Calculated properties

Compound & Symmetry & Theory & Result & measured \\
\hline
body-centered tetragonal C & - & GGA-PBE & elastic stiffness coefficient c33 1148 GPa; elastic stiffness coefficient c44 432.0 GPa; Poisson's ratio (Voigt–Reuss–Hill average) 0.108; empirical-model Hv 61.80 GPa; longitudinal wave velocity of the polycrystalline aggregate 16.93 km/s; aggregate shear-wave velocity V_S 11.22 km/s & C (diamond, Fd-3m): Poisson's ratio = 0.07 (indenter), hardness = 8000 kgf/mm², longitudinal speed of sound = 18 km/s (293 K), transverse speed of sound = 12.8 km/s \\
ScSbSe2Te & R3m & PBE+D3(BJ) & elastic stiffness coefficient c33 68.28 GPa; elastic stiffness coefficient c44 27.14 GPa; Poisson's ratio (Voigt–Reuss–Hill average) 0.238 & - \\
tetragonal BaPbSn2O6 (barium lead tin oxide) & P4/mmm, no. 123 & GGA-PBEsol & elastic stiffness coefficient c33 287.6 GPa; elastic stiffness coefficient c44 84.93 GPa & - \\
trigonal Zn3Se2Te & P-3m1, no. 164 & PBE+D3(BJ) & elastic stiffness coefficient c33 121.3 GPa; elastic stiffness coefficient c44 38.71 GPa & - \\
ThAsTe & P4/nmm & r²SCAN & elastic stiffness coefficient c33 114.5 GPa; elastic stiffness coefficient c44 44.27 GPa; Poisson's ratio (Voigt–Reuss–Hill average) 0.290; longitudinal wave velocity of the polycrystalline aggregate 3.845 km/s; aggregate shear-wave velocity V_S 2.092 km/s; θ_D from the mean sound velocity 229.5 K & - \\
tetragonal Sc2AlN3 (scandium aluminum nitride) & I4/mmm, no. 139 & GGA-PBE & elastic stiffness coefficient c33 370.6 GPa; elastic stiffness coefficient c44 177.3 GPa; Poisson's ratio (Voigt–Reuss–Hill average) 0.195; longitudinal wave velocity of the polycrystalline aggregate 9.957 km/s; aggregate shear-wave velocity V_S 6.127 km/s; θ_D from the mean sound velocity 914.2 K & - \\
tetragonal Cd2SSe & P-4m2, no. 115 & r²SCAN+D3(BJ) & elastic stiffness coefficient c33 69.17 GPa; elastic stiffness coefficient c44 23.27 GPa; Poisson's ratio (Voigt–Reuss–Hill average) 0.379; longitudinal wave velocity of the polycrystalline aggregate 3.897 km/s; aggregate shear-wave velocity V_S 1.720 km/s; θ_D from the mean sound velocity 193.7 K & - \\
trigonal Mg3ZnO4 (magnesium zinc oxide) & P3m1, no. 156 & GGA-PBE & elastic stiffness coefficient c33 198.6 GPa; elastic stiffness coefficient c44 42.74 GPa; Poisson's ratio (Voigt–Reuss–Hill average) 0.326; longitudinal wave velocity of the polycrystalline aggregate 7.287 km/s; aggregate shear-wave velocity V_S 3.701 km/s; θ_D from the mean sound velocity 535.8 K & - \\
Li8GeO6 & P63cm & LDA & elastic stiffness coefficient c33 158.3 GPa; elastic stiffness coefficient c44 64.47 GPa; Poisson's ratio (Voigt–Reuss–Hill average) 0.229; longitudinal wave velocity of the polycrystalline aggregate 7.644 km/s; aggregate shear-wave velocity V_S 4.530 km/s; θ_D from the mean sound velocity 723.6 K & - \\
tetragonal Al3NAs2 & I-4m2, no. 119 & r²SCAN & elastic stiffness coefficient c33 127.3 GPa; elastic stiffness coefficient c44 65.54 GPa; Poisson's ratio (Voigt–Reuss–Hill average) 0.266; empirical-model Hv 8.433 GPa; longitudinal wave velocity of the polycrystalline aggregate 6.767 km/s; aggregate shear-wave velocity V_S 3.821 km/s & - \\
NiRu & P4/mmm & GGA-PBE & elastic stiffness coefficient c33 325.0 GPa; elastic stiffness coefficient c44 172.8 GPa; Poisson's ratio (Voigt–Reuss–Hill average) 0.301; longitudinal wave velocity of the polycrystalline aggregate 6.229 km/s; aggregate shear-wave velocity V_S 3.326 km/s; θ_D from the mean sound velocity 477.8 K & - \\
LiBeP & P4/nmm & GGA-PBE & elastic stiffness coefficient c33 114.4 GPa; elastic stiffness coefficient c44 41.93 GPa; Poisson's ratio (Voigt–Reuss–Hill average) 0.220; longitudinal wave velocity of the polycrystalline aggregate 7.778 km/s; aggregate shear-wave velocity V_S 4.659 km/s; θ_D from the mean sound velocity 653.0 K & - \\